Computed values

* dissociation of adsorbed CH₃C(CH₃)NCCH₂ into CH₃C(CH₂)NCCH₂* and H* on Si-terminated NiSi₂(111): rev-vdW-DF2 (remark: not checked against measurements) ΔE_rxn (species adsorbed separately) 0.08 eV
* the reaction BH3* + Cl* → BH2* + HCl* on Mo(110): rev-vdW-DF2 (remark: not checked against measurements) ΔE_rxn (species adsorbed separately) 2.29 eV
* a-Si₃N₄ surface bearing 4.3 NH₂ groups and 4.3 NH groups per nm², reaction N-H* + Ru(tmm)(CO)3 → N-Ru(CO)3(tmm·H)* (Ru(tmm)(CO)3 = tricarbonyl(trimethylenemethane)ruthenium) at a full inhibitor layer of HCOOH (bound by HCOOH + NH2* → CHO2* + NH3; 4.3 per nm²), less one molecule per cell,, 1.16 nm² cell: r²SCAN+rVV10 (remark: not checked against measurements; its edge-sharing tetrahedra may be unusually reactive; one patch of a glass that a learned potential made; the slab has a lower form) energy of the adsorbed products relative to the separated reactants -0.05 eV
* the reaction CHNH2* → CNH2* + H* on Al-terminated Al3Ta(110): rev-vdW-DF2 (remark: not checked against measurements) ΔE_rxn (species adsorbed separately) 0.79 eV
* H₂O* + O* → 2 OH* on the Si-terminated Mo₃Si(110) surface: RPBE//rev-vdW-DF2 (remark: not checked against measurements) ΔE_rxn (species adsorbed separately) -0.60 eV
* the reaction SiH2Cl2* → SiHCl2* + H* on Si-terminated C54-TiSi2(111) precovered with 8.8 Br per nm², 1.36 nm² cell: r²SCAN+rVV10//rev-vdW-DF2 (remark: not checked against measurements; the surface itself rearranges; the layer rearranges into a lower form than its reference; the layer rearranges into a higher form than its reference, and a lower one may exist; an adsorbed state may be short-lived; the layer has a lower arrangement that the search missed; the search may have missed a lower arrangement of the layer; may include a further rebuilding of the surface; the layer is metastable) ΔE_rxn (species adsorbed separately) 0.53 eV
* hydrogen-covered Si₀.₇₅Ge₀.₂₅ (001) surface with 2×1 periodicity, apart from the reaction site, with in-plane lattice constrained to silicon (ε = −1.0%), reaction Cl* + H* → HCl(g) (recombinative desorption) at the two atoms of one dimer (Si-Cl and Si-H), 2.36 nm² cell: ωB97M-V//r²SCAN+rVV10 (remark: not checked against measurements; one random arrangement of the alloy) overall reaction energy, products separated 3.15 eV, E_rxn, adsorbed final state, no desorption 2.84 eV, desorption energy of the gas-phase product 0.31 eV
* the reaction TiNCl* → TiCl* + N* on N/Ti-terminated TiN(100): rev-vdW-DF2 (remark: this method puts whole depositions too far uphill) ΔE_rxn (species adsorbed separately) 2.94 eV
* bare Ge(100), with buckled dimers (p(2×2)), reaction SiH2Cl2 → SiH2Cl* + Cl*, 1.28 nm² cell: optB88-vdW//r²SCAN+rVV10 (remark: not checked against measurements) energy of the adsorbed products relative to the separated reactants -1.23 eV
* reaction H2* → 2 H* on Si-terminated CoSi2(111) precovered with 13.5 Si per nm², 1.12 nm² cell: rev-vdW-DF2 (remark: not checked against measurements) ΔE_rxn (species adsorbed separately) -0.72 eV
* bond cleavage in Mo(OH)Cl* yielding Mo(OH)* and Cl* on the Mo/N-terminated (001) facet of β-phase Mo₂N: optB88-vdW//rev-vdW-DF2 (remark: this method puts whole depositions too far uphill) ΔE_rxn (species adsorbed separately) 0.51 eV
* the reaction SiHN(C(CH3)(NCH(CH3)2))(CH(CH3)2)* → SiN(C(CH3)(NCH(CH3)2))(CH(CH3)2)* + H* on Co/Si-terminated CoSi(100): r²SCAN+rVV10//rev-vdW-DF2 (remark: not checked against measurements; the slab's lower magnetic state isn't used) ΔE_rxn (species adsorbed separately) 0.21 eV
* bare W(110), reaction [C4H10O3P]* + Mo(CO)6 → [C4H10O3P]Mo(CO)5* + CO at a full inhibitor layer of butylphosphonic acid (bound by BuPO3H2 → PC4H10O3* + ½ H2; 5.4 per nm²), less one molecule per cell,, 1.48 nm² cell: optB88-vdW//r²SCAN+rVV10 (remark: not checked against measurements; the reference layer relaxed to a lower form) energy of the adsorbed products relative to the separated reactants 1.30 eV
* α-cristobalite SiO2(101) with 4.9 single silanols per nm², etch step (*O)3ZrF + HCl(g) → (*O)2ZrClF···*OH (HCl adding across the Zr-O back bond; Zr in place of the reacting Si atom), 1.63 nm² cell: RPBE//r²SCAN+rVV10 (remark: not checked against measurements) energy of the product state with respect to the non-interacting reactants -0.13 eV, ΔEr for the best of the sites examined (separated reactants to product) -0.50 eV
* hydroxylated m-ZrO₂(1̄11) with 4.5 × 10¹⁴ bridging OH/cm², reaction MoCl5 → MoCl4* + Cl* at a full inhibitor layer of acetic acid (bound by AcOH + OH* → C2H3O2* + H2O; 4.5 per nm²), 1.33 nm² cell: r²SCAN+rVV10 (remark: not checked against measurements; a surface atom is drawn up, over an unknown barrier; other bonds change too) energy of the adsorbed products relative to the separated reactants -1.55 eV
* the reaction HCO* → CO* + H* on Al/Rh-terminated RhAl(110): rev-vdW-DF2 (remark: not checked against measurements) ΔE_rxn (species adsorbed separately) -1.00 eV
* elementary step CCHCHCHCHC* + * → CCHCHCCHC* + H* on Ru(0001): RPBE//rev-vdW-DF2 (remark: not checked against measurements) ΔE_rxn (species adsorbed separately) -0.18 eV
* the reaction CH2CH* → CH2* + CH* on Al/Sc-terminated Al3Sc(111): r²SCAN+rVV10//rev-vdW-DF2 (remark: not checked against measurements) ΔE_rxn (species adsorbed separately) -0.48 eV
* reaction Al(C2H5)3Cl* + Ti(N(CH3)2)2Cl* → Ti(N(CH3)2)2(C2H5)Cl* + Al(C2H5)2Cl* on Al-terminated Al3Ti(110): rev-vdW-DF2 (remark: this method puts whole depositions too far uphill) ΔE_rxn (species adsorbed separately) -0.12 eV
* decomposition of Al(CH₃)* to Al* + CH₃* over Co(0001): optB88-vdW//rev-vdW-DF2 (remark: this method puts whole depositions too far uphill) ΔE_rxn (species adsorbed separately) 0.62 eV
* amorphous HfO₂ surface bearing 6.7 OH groups per nm², reaction O-H* + Hf(NMe2)4 → O-Hf(NMe2)3* + HNMe2 (Hf(NMe2)4 = tetrakis(dimethylamido)hafnium) at a full inhibitor layer of hexamethyldisilazane (bound by SiMe3(NHSiMe3) + H* → SiC3H9* + SiC3H11N; 2.5 per nm²), less one molecule per cell,, 1.19 nm² cell: rev-vdW-DF2//r²SCAN+rVV10 (remark: not checked against measurements; one patch of a glass that a learned potential made; the separated products may be too high) reaction energy between isolated reactants and isolated products -1.14 eV
* the reaction SiF3CH3* → SiF2CH3* + F* on Si-terminated NbSi2(10-12): r²SCAN+rVV10//rev-vdW-DF2 (remark: not checked against measurements) ΔE_rxn (species adsorbed separately) -0.14 eV
* splitting of Ni(CO)₃* into Ni(CO)₂* and CO* on the (010) face of NiSi terminated by nickel and silicon (b the shortest axis, c the longest): rev-vdW-DF2 (remark: this method puts whole depositions too far uphill) ΔE_rxn (species adsorbed separately) -0.35 eV
* fluorine-modified bixbyite Y₂O₃(111) with bridging fluorine at an areal density of 3.1 atoms/nm², etch step HBr(g) → Br (on 3 Y) + H (on 1 O) (HBr splitting its H-Br bond, starting over Y and O), 1.94 nm² cell: r²SCAN+rVV10 (remark: not checked against measurements) energy of the product state with respect to the non-interacting reactants -2.86 eV